{"formula": "polar orthorhombic ZrO2 (space group Pca2_1) with 6.25% of the cations replaced by Y and 6.25% by V", "case": "no applied stress, Zr28Y2V2O64 quasirandom supercell (one configuration), homogeneous reversal via polar-spacer layer interchange", "xc": "r2SCAN+rVV10", "volume per cation site (at the transition state) [Å³]": 34.28, "computed band gap (at the transition state) [eV]": 2.35}
{"formula": "rock salt Al0.67Sc0.33N with Ca on 4.17% of the cation sites and Hf on 4.17% of the cation sites", "case": "stress-free, one quasi-random Al28Sc16Hf2Ca2N48 cell", "xc": "r2SCAN+rVV10", "volume per cation site [Å³]": 19.52}
{"formula": "layered hexagonal (held flat) GaN with Li on 2.08% of the cation sites and Si on 4.17% of the cation sites", "case": "stress-free, one quasi-random Ga45Si2LiN48 cell", "xc": "r2SCAN+rVV10", "volume per cation site [Å³]": 21.94, "c/a ratio": 1.421}
{"formula": "Sr/Ge co-substituted AlN in the layered hexagonal phase, kept flat, with cation-site fractions of 4.17% and 4.17%, respectively", "case": "fully relaxed, single Al44Sr2Ge2N48 SQS", "xc": "r2SCAN+rVV10", "volume per cation site [Å³]": 20.24, "c/a ratio": 1.270}
{"formula": "polar orthorhombic (Pca21) Hf0.25Zr0.75O2 with Ba on 6.25% of the cation sites and compensating vacancies on 3.12% of the O sites", "case": "stress-free, one quasi-random Zr23Hf7Ba2O62 cell, lowest unconstrained path found for polarization reversal in 32 formula units", "xc": "r2SCAN+rVV10", "volume per cation site (at the transition state) [Å³]": 34.02, "computed band gap (at the transition state) [eV]": 4.25}
{"formula": "wz-GaN:Mg,Zr with 16.7% Mg and 16.7% Zr as percentages of all cation sites", "case": "(0001) film, 0% biaxial strain, Ga32Mg8Zr8N48 SQS cell, homogeneous polarization switching via the h-BN-like structure", "xc": "r2SCAN+rVV10", "volume per cation site (at the transition state) [Å³]": 22.91, "c/a ratio (at the transition state)": 1.490, "computed band gap (at the transition state) [eV]": 1.78}
{"formula": "wz-AlN:Be,Ge with 16.7% Be and 16.7% Ge as percentages of all cation sites", "case": "zero stress, single Al32Be8Ge8N48 SQS, lowest-energy unconstrained switching path found, 48 f.u. reversed", "xc": "r2SCAN+rVV10", "volume per cation site (at the transition state) [Å³]": 20.48, "c/a ratio (at the transition state)": 1.626, "computed band gap (at the transition state) [eV]": 3.13}
{"formula": "ZnO in the flat-layer P6_3/mmc-type hexagonal structure (planarity imposed), 8.33% of cation sites occupied by Co", "case": "fully relaxed, single Zn44Co4O48 SQS", "xc": "r2SCAN+rVV10", "volume per cation site [Å³]": 22.38, "c/a ratio": 1.299, "net spin moment of the cell (from a start with parallel spins) [μB]": 12}
{"formula": "polar orthorhombic Hf0.5Zr0.5O2 (space group Pca2_1) with 3.12% of the cations replaced by Al and 3.12% by P", "case": "no applied stress, Hf15Zr15AlPO64 quasirandom supercell (one configuration), homogeneous reversal via polar-spacer layer interchange", "xc": "r2SCAN+rVV10", "remark": "the band's highest image may be no saddle; another path to the same state is lower", "volume per cation site (at the transition state) [Å³]": 36.15, "computed band gap (at the transition state) [eV]": 4.56}
{"formula": "wz-ZnO:Na,B with 16.7% Na and 16.7% B as percentages of all cation sites", "case": "zero stress, single Zn32Na8B8O48 SQS, lowest-energy unconstrained switching path found, 48 f.u. reversed", "xc": "r2SCAN+rVV10", "volume per cation site (at the transition state) [Å³]": 23.26, "c/a ratio (at the transition state)": 1.560, "computed band gap (at the transition state) [eV]": 1.59}
{"formula": "polar orthorhombic (Pca21) Hf0.25Zr0.75O2 with Mg on 6.25% of the cation sites and compensating vacancies on 3.12% of the O sites", "case": "stress-free, one quasi-random Zr23Hf7Mg2O62 cell, lowest unconstrained path found for polarization reversal in 32 formula units", "xc": "r2SCAN+rVV10", "volume per cation site (at the transition state) [Å³]": 33.51, "computed band gap (at the transition state) [eV]": 4.36}
{"formula": "wurtzite-type GaN with indium substituted on 16.7% of the cation sites", "case": "(0001) film, -1% biaxial strain, Ga40In8N48 SQS cell, homogeneous polarization switching via the h-BN-like structure", "xc": "r2SCAN+rVV10", "volume per cation site (at the transition state) [Å³]": 23.68, "c/a ratio (at the transition state)": 1.662, "computed band gap (at the transition state) [eV]": 2.06}
{"formula": "polar orthorhombic HfO2 (space group Pca2_1) with 6.25% of the cations replaced by Sr and 12.5% by Nb", "case": "zero stress, single Hf26Nb4Sr2O64 SQS, homogeneous polarization switching via the tetragonal phase", "xc": "r2SCAN+rVV10", "remark": "the tetragonal structure is distorted", "volume per cation site (at the transition state) [Å³]": 33.89, "computed band gap (at the transition state) [eV]": 3.38}
{"formula": "polar orthorhombic (Pca21) HfO2 with Y on 6.25% of the cation sites and Nb on 6.25% of the cation sites", "case": "(001) film at -2% biaxial strain, one quasi-random Hf28Y2Nb2O64 cell, uniform polarization reversal with the polar and spacer layers swapping roles", "xc": "r2SCAN+rVV10", "volume per cation site (at the transition state) [Å³]": 32.43, "computed band gap (at the transition state) [eV]": 3.58}
{"formula": "polar orthorhombic (Pca21) HfO2 with N on 1.56% of the anion sites and H on 1.56% of the anion sites", "case": "stress-free, Hf32O62NH cell, uniform polarization reversal with oxygen crossing the cation planes, through Pbcm", "xc": "r2SCAN+rVV10", "volume per cation site (at the transition state) [Å³]": 32.35, "computed band gap (at the transition state) [eV]": 4.32}
{"formula": "antipolar orthorhombic (Pbca) ZrO2 with S on 3.12% of the anion sites", "case": "Zr32O62S2 supercell, cell shape and volume relaxed to zero stress", "xc": "r2SCAN+rVV10", "volume per cation site [Å³]": 34.26}